We ran DFT (PBEsol) on Gd3SbO3 (space group C2/m) (pressurized to 5 GPa) (remark: not the ground state) and found that its magnetic moment is 3.00 μB per atom.
When CeAu2Ga2 (space group I4/mmm) is calculated with r2SCAN meta-GGA, the magnetic moment is 0.19 μB per atom.